amorphous In-Ga-Zn oxide (In:Ga:Zn = 1:4:1), O atom (bonded to 1 In, 2 Ga and 1 Zn; 3.81 Å from the defect) at interstitial H (charge -1; as a hydroxyl; nearest metals Ga at 2.3 Å, Ga at 2.4 Å, Ga at 2.6 Å, Ga at 2.7 Å and Ga at 2.8 Å)
functional: LAK on r²SCAN geometries
remark: such values missed their lab check; a learned potential made the glass; metals trap two of the electrons, and in HSE06 such forms are almost never as stable as charge +1; includes a lasting rearrangement of the glass
oxygen-17 quadrupolar coupling C_Q: 3.09 MHz